Computed values

In3AlN3P in Cm, (010) surface, 10.7 Å film / DFT-HSE06 / ionization potential 4.80 eV
zirconium(I) chloride (ZrCl), neutral zirconium monovacancy in a sheet, Zr-rich limit, 36-atom supercell / SevenNet-l3i5 (machine-learned potential) / formation energy 1.90 eV
AuO2Rh in P6_3/mmc, hexagonal, neutral gold interstitial, 32-site supercell, all Δμ = 0 relative to the elemental phases / DFT-HSE06 (remark: doubtful: it includes the strain energy of another functional's geometry) / formation energy 6.80 eV
Cl6IrMgRb in P312, trigonal, neutral magnesium interstitial, supercell of 27 atoms / B1WC / calculated maximum gap around the Fermi energy 2.676 eV / calculated E_LUMO − E_HOMO 2.676 eV
Al3Cu2NiSc2Zr in Amm2, orthorhombic / DFT-HSE06 / N(E) within ~0.4 eV of EF 0.495 states/eV per atom
Al2Au2Zn in Pmmn, orthorhombic, (010) facet, slab thickness = 6.5 Å / DFT-PBEsol / surface formation energy 1.14 J m-2
MoTa2 in P4/mmm, tetragonal / WC / calculated band-gap energy 0.00 eV
Zn2PAs3 in Cmc21 / DFT-HSE06 (remark: doubtful: it includes the strain energy of another functional's geometry) / ΔEf -0.15 eV/atom
AgAu5Ga8Sr2 in I4mm, tetragonal / MACE-MPA-0 (machine-learned potential) / bulk modulus B0 62 GPa
Cr3N8W5 in P3m1, trigonal, carbon replacing nitrogen (site 1 of 8), 12.5% C doping / r²SCAN+rVV10 / N(E) within ~0.4 eV of EF 0.429 states/eV per atom / spin polarization P close to the Fermi level 10.90 % / net spin magnetic moment per cell 5.681 μ_B / maximum site-projected spin moment 1.811 μ_B
ordered Mg1.75Cd0.25Si in P-43m, cubic / DFT-r2SCAN / energy of mixing ΔE_mix (reference states: Mg2Si and Cd2Si, both in space group Fm-3m) -6.332 meV per atom
ordered BaAs2.5P0.5 in Cm, monoclinic / mBEEF / average volume per atom 28.4 Å3/atom
AgBaNaSe4Sn in I-4, tetragonal, (100) facet, slab thickness = 7.4 Å / N12-SX / ionization potential 5.82 eV
As3PSb4Sc8 in I4/mmm, tetragonal / MACE-MPA-0 (machine-learned potential) / ΔEf -1.08 eV/atom
Ti2SiWC4 in Cm / OFR2 / N(E) within ~0.4 eV of EF 0.297 states/eV per atom
Cu2SiS2Se in Imm2, (010) surface, 5.5 Å film / HSE06+BSE / ground-state direct-exciton binding energy 0.685 eV / first bright exciton energy EX 0.997 eV
CGeInV in R3m, rhombohedral, two-dimensional crystal, thickness of 3 layers / rev-vdW-DF2 / calculated band-gap energy 0.00 eV
InSbSe2 in R-3m, rhombohedral, (11-20) facet, slab thickness = 18.7 Å / DFT (LDA) / calculated band-gap energy 0.00 eV
iron(III) arsenate (FeAsO4) in C2, monoclinic, neutral antisite arsenic on the iron sublattice, 24-site supercell, all Δμ = 0 relative to the elemental phases / DFT-HSE06 (remark: doubtful: it includes the strain energy of another functional's geometry) / formation energy 2.76 eV
MgIn2Se4 in P-42m / WC / calculated maximum gap around the Fermi energy 1.002 eV / calculated E_LUMO − E_HOMO 1.002 eV
AlCoRhZn in F-43m, cubic, (110) facet, slab thickness = 10.3 Å / SevenNet-l3i5 (machine-learned potential) / surface formation energy 1.67 J m-2
Fe2MnNi in P4mm, tetragonal, (110) facet, slab thickness = 5.2 Å / HISS (remark: doubtful) / workfunction 4.32 eV
Ba4O3 in P-43m, cubic / AM05 / GH 11.11 GPa / Young's modulus E in the Hill approximation 30.50 GPa / elastic modulus C11 47.65 GPa / elastic modulus C12 35.87 GPa / elastic modulus C44 16.98 GPa / ν (Hill average) 0.372
ordered Ga0.6Al0.4As in Cm, monoclinic, zinc replacing gallium (site 2 of 2), sublattice concentration 1/9 / AM05 / calculated maximum gap around the Fermi energy 0.963 eV / calculated E_LUMO − E_HOMO 0.000 eV [experiment: Ga0.6Al0.4As (alloy, F-43m): band gap = 1.92 eV (film, 296 K, band-edge photoluminescence peak energy, composition by AES)]